DFT results

Formula, Space group, Functional, Remark, Heat of formation [eV atom⁻¹]
Sb₂ScAlO₆, "C2/m, monoclinic", r2SCAN, doubtful: it includes the strain energy of another functional's geometry, -2.21
Ta₅NbC₃N₃, "Imm2, orthorhombic", AM05, doubtful: it includes the strain energy of another functional's geometry, -0.75